DFT results

Within HSE06 on r²SCAN geometries, an O atom (bonded to 4 In at 2.16 to 2.25 Å) in amorphous In2O3 (defect-free, quenched sample 3) (remark: such values missed their lab check; a learned potential made the glass) is found to have a quadrupole coupling C_Q of ¹⁷O of -2.69 MHz.
Within DFT (r2SCAN), an O atom (bonded to 1 In and 3 Zn; 3.78 Å from the defect) at an O vacancy (charge 0; the missing O was bonded to 2 In and 2 Zn; nearest metals Zn at 1.5 Å, Zn at 1.9 Å, In at 1.9 Å, In at 2.4 Å and Ga at 3.5 Å) in a-InGaZnO4 model prepared by cooling at 270 K/ps (remark: such values missed their lab check; a learned potential made the glass) is found to have a quadrupole coupling C_Q of ¹⁷O of 2.50 MHz and a field-gradient asymmetry η of 0.41.
An O atom (neighbours Ga at 1.87 Å (which has 4 O), In at 2.17 Å (5 O), In at 2.17 Å (5 O); 2.91 Å from the defect) at an O vacancy (charge +2; the missing O was bonded to 1 In, 1 Ga and 2 Zn; nearest metals Zn at 2.3 Å, In at 2.7 Å, Zn at 2.7 Å, Ga at 2.9 Å and Ga at 3.3 Å) in In-Ga-Zn oxide (amorphous, 3:1:2 metal atomic ratio) was studied in HSE06 on r²SCAN geometries (remark: such values missed their lab check; a learned potential made the glass), where its quadrupole coupling C_Q of ¹⁷O equals 4.08 MHz and its field-gradient asymmetry η equals 0.38.
Within r²SCAN with semicore states, an O atom (bonded to 4 In at 2.14 to 2.21 Å) in In-Ga-Zn oxide (amorphous, 3:1:1 metal atomic ratio) (sample 1, generated by quenching, no defect introduced) (remark: such values missed their lab check; a learned potential made the glass) is found to have a quadrupole coupling C_Q of ¹⁷O of 1.10 MHz.
An O atom (bonded to 4 Zn; 3.25 Å from the defect) at interstitial H (charge -1; as a hydroxyl; nearest metals Zn at 2.4 Å, Zn at 2.4 Å, Zn at 2.6 Å, Zn at 2.6 Å and Zn at 3.3 Å) in amorphous gallium-zinc oxide (1:5 Ga:Zn) was studied in HSE06 on r²SCAN geometries (remark: such values missed their lab check; a learned potential made the glass; it may ionize in a larger cell; metals trap two of the electrons, and in HSE06 such forms are almost never as stable as charge +1; includes a lasting rearrangement of the glass; the sign means little, as η is near 1), where its quadrupole coupling C_Q of ¹⁷O equals -2.56 MHz.
An O atom (bonded to 2 Ga and 1 Zn; 2.76 Å from the defect) (the lower in coupling of 2 such) at an O vacancy (charge 0; the missing O was bonded to 2 Ga and 2 Zn; nearest metals Ga at 1.4 Å, Ga at 1.6 Å, Zn at 2.1 Å, Zn at 2.6 Å and Ga at 3.4 Å) in amorphous gallium-zinc oxide (2:1 Ga:Zn) was studied in DFT (r2SCAN) (remark: such values missed their lab check; a learned potential made the glass), where its quadrupole coupling C_Q of ¹⁷O equals 5.90 MHz and its field-gradient asymmetry η equals 0.39.
An O atom (neighbours Ga at 1.88 Å (which has 4 O), In at 2.05 Å (5 O), In at 2.06 Å (5 O); 2.43 Å from the defect) at an O vacancy (charge 0; the missing O was bonded to 3 In and 1 Zn; nearest metals Zn at 1.8 Å, In at 2.1 Å, In at 2.6 Å, In at 2.7 Å and Ga at 3.1 Å) in In-Ga-Zn oxide (amorphous, 4:2:3 metal atomic ratio) was studied in HSE06 on r²SCAN geometries (remark: such values missed their lab check; a learned potential made the glass), where its quadrupole coupling C_Q of ¹⁷O equals 5.31 MHz and its field-gradient asymmetry η equals 0.18.
An O atom (bonded to 3 In and 1 Ga at 1.91 to 2.47 Å) in amorphous In-Ga-Zn oxide (In:Ga:Zn = 4:1:1) (defect-free, quenched sample 2) was studied in LAK on r²SCAN geometries (remark: such values missed their lab check; a learned potential made the glass; the sign means little, as η is near 1), where its quadrupole coupling C_Q of ¹⁷O equals -2.43 MHz.
Within DFT (r2SCAN), an O atom (bonded to 4 Ga; 3.27 Å from the defect) at an O vacancy (charge +2; the missing O was bonded to 2 Ga and 1 Zn; nearest metals Ga at 2.0 Å, Zn at 2.4 Å, Ga at 2.9 Å, Ga at 3.0 Å and Ga at 3.1 Å) in amorphous gallium-zinc oxide (5:1 Ga:Zn) (remark: such values missed their lab check; a learned potential made the glass; includes a lasting rearrangement of the glass) is found to have a quadrupole coupling C_Q of ¹⁷O of 2.93 MHz and a field-gradient asymmetry η of 0.57.
Within LAK on r²SCAN geometries, an O atom (bonded to 3 In and 1 Zn at 1.97 to 2.26 Å) in In-Ga-Zn oxide (amorphous, 1:3:2 metal atomic ratio) (sample 4, generated by quenching, no defect introduced) (remark: such values missed their lab check; a learned potential made the glass) is found to have a quadrupole coupling C_Q of ¹⁷O of 2.33 MHz.
An O atom (bonded to 3 In and 1 Zn; 2.97 Å from the defect) at an O vacancy holding one H (charge -1; as H on metal; the missing O was bonded to 2 In and 2 Zn; nearest metals In at 1.7 Å, Zn at 1.9 Å, Zn at 2.0 Å, Zn at 2.6 Å and Zn at 3.3 Å) in amorphous In-Ga-Zn oxide (In:Ga:Zn = 1:1:2) was studied in DFT (r2SCAN) (remark: such values missed their lab check; a learned potential made the glass; it may ionize in a larger cell; metals trap two of the electrons, and in HSE06 such forms are almost never as stable as charge +1; includes a lasting rearrangement of the glass), where its quadrupole coupling C_Q of ¹⁷O equals -2.07 MHz and its field-gradient asymmetry η equals 0.25.
An O atom (bonded to 2 In and 2 Ga; 2.97 Å from the defect) at an O vacancy holding two H (charge +2; as one H on metal and a hydroxyl; the missing O was bonded to 4 Ga; nearest metals Ga at 1.8 Å, Ga at 2.0 Å, Ga at 2.2 Å, Ga at 2.2 Å and Ga at 3.3 Å) in amorphous indium-gallium oxide (1:2 In:Ga) was studied in HSE06 on r²SCAN geometries (remark: such values missed their lab check; a learned potential made the glass), where its quadrupole coupling C_Q of ¹⁷O equals -1.79 MHz.
An O atom (bonded to 2 In, 1 Ga and 1 Zn at 1.85 to 2.31 Å) in In-Ga-Zn oxide (amorphous, 2:1:1 metal atomic ratio) (sample 4, generated by quenching, no defect introduced) was studied in r²SCAN with semicore states (remark: such values missed their lab check; a learned potential made the glass; the sign means little, as η is near 1), where its quadrupole coupling C_Q of ¹⁷O equals -2.16 MHz.
An O atom (bonded to 2 In and 2 Zn; 3.12 Å from the defect) at an O vacancy holding one H (charge +1; as H on metal; the missing O was bonded to 1 In and 3 Zn; nearest metals In at 1.9 Å, Zn at 2.0 Å, Zn at 2.0 Å, Zn at 2.3 Å and Zn at 3.4 Å) in amorphous In-Zn oxide (In:Zn = 1:3) was studied in LAK on r²SCAN geometries (remark: such values missed their lab check; a learned potential made the glass; includes a lasting rearrangement of the glass; the sign means little, as η is near 1), where its quadrupole coupling C_Q of ¹⁷O equals -1.55 MHz.
An O atom (bonded to 4 In; 2.47 Å from the defect) at interstitial H (charge +1; as a hydroxyl; nearest metals In at 2.4 Å, In at 2.7 Å, In at 2.8 Å, In at 2.9 Å and In at 3.3 Å) in amorphous indium-zinc oxide (2:1 In:Zn) was studied in LAK on r²SCAN geometries (remark: such values missed their lab check; a learned potential made the glass; the sign means little, as η is near 1), where its quadrupole coupling C_Q of ¹⁷O equals 1.75 MHz.
An O atom (bonded to 2 Ga and 2 Zn at 1.83 to 2.49 Å) in In-Ga-Zn oxide (amorphous, 5:1:6 metal atomic ratio) (sample 3, generated by quenching, no defect introduced) was studied in HSE06 on r²SCAN geometries (remark: such values missed their lab check; a learned potential made the glass), where its quadrupole coupling C_Q of ¹⁷O equals 4.83 MHz.
Within HSE06 on r²SCAN geometries, an O atom (bonded to 1 In and 2 Ga at 1.85 to 2.42 Å) in amorphous indium-gallium oxide (1:5 In:Ga) (sample 1, generated by quenching, no defect introduced) (remark: such values missed their lab check; a learned potential made the glass; the sign means little, as η is near 1) is found to have a quadrupole coupling C_Q of ¹⁷O of -3.56 MHz.
Within LAK on r²SCAN geometries, an O atom (bonded to 1 In and 2 Ga; 3.18 Å from the defect) at an O vacancy (charge +2; the missing O was bonded to 1 In, 1 Ga and 1 Zn; nearest metals In at 2.3 Å, Zn at 2.5 Å, Ga at 2.7 Å, In at 3.4 Å and In at 3.5 Å) in In-Ga-Zn oxide (amorphous, 1:1:4 metal atomic ratio) (remark: such values missed their lab check; a learned potential made the glass) is found to have a quadrupole coupling C_Q of ¹⁷O of 4.27 MHz.
An O atom (bonded to 2 In, 1 Ga and 1 Zn; 2.74 Å from the defect) at an O vacancy holding two H (charge 0; as two H on metals; the missing O was bonded to 3 In; nearest metals In at 2.1 Å, In at 2.1 Å, In at 2.1 Å, Ga at 3.2 Å and Zn at 3.7 Å) in amorphous In-Ga-Zn oxide (In:Ga:Zn = 1:2:1) was studied in LAK on r²SCAN geometries (remark: such values missed their lab check; a learned potential made the glass), where its quadrupole coupling C_Q of ¹⁷O equals -2.16 MHz.
An O atom (bonded to 3 In and 1 Zn at 1.98 to 2.33 Å) in amorphous indium-zinc oxide (1:1 In:Zn) (sample 2, generated by quenching, no defect introduced) was studied in LAK on r²SCAN geometries (remark: such values missed their lab check; a learned potential made the glass), where its quadrupole coupling C_Q of ¹⁷O equals -2.45 MHz.
Within DFT (r2SCAN), an O atom (bonded to 3 Ga; 2.69 Å from the defect) at an O vacancy holding two H (charge +2; as one H on metal and a hydroxyl; the missing O was bonded to 3 Ga; nearest metals Ga at 1.8 Å, Ga at 1.9 Å, Ga at 2.2 Å, Ga at 2.8 Å and Ga at 2.9 Å) in amorphous Ga2O3 (remark: such values missed their lab check; a learned potential made the glass) is found to have a quadrupole coupling C_Q of ¹⁷O of 5.63 MHz and a field-gradient asymmetry η of 0.20.
An O atom (bonded to 1 In, 1 Ga and 2 Zn; 3.49 Å from the defect) at interstitial H (charge +1; as a hydroxyl; nearest metals Ga at 2.3 Å, Ga at 2.5 Å, Ga at 2.5 Å, In at 2.6 Å and Zn at 3.0 Å) in In-Ga-Zn oxide (amorphous, 2:2:1 metal atomic ratio) was studied in HSE06 on r²SCAN geometries (remark: such values missed their lab check; a learned potential made the glass), where its quadrupole coupling C_Q of ¹⁷O equals 2.80 MHz.
An O atom (bonded to 2 In and 1 Ga; 2.47 Å from the defect) at an O vacancy (charge +2; the missing O was bonded to 3 In and 1 Ga; nearest metals In at 2.1 Å, In at 2.5 Å, In at 2.5 Å, Ga at 2.8 Å and Ga at 3.7 Å) in In-Ga-Zn oxide (amorphous, 3:2:1 metal atomic ratio) was studied in LAK on r²SCAN geometries (remark: such values missed their lab check; a learned potential made the glass), where its quadrupole coupling C_Q of ¹⁷O equals 5.45 MHz.
An O atom (bonded to 1 In, 1 Ga and 1 Zn; 2.94 Å from the defect) at an O vacancy holding one H (charge +1; as H on metal; the missing O was bonded to 1 In and 2 Ga; nearest metals Zn at 2.0 Å, In at 2.3 Å, Ga at 2.7 Å, Ga at 3.1 Å and Ga at 3.4 Å) in In-Ga-Zn oxide (amorphous, 1:4:1 metal atomic ratio) was studied in LAK on r²SCAN geometries (remark: such values missed their lab check; a learned potential made the glass; includes a lasting rearrangement of the glass), where its quadrupole coupling C_Q of ¹⁷O equals 4.99 MHz.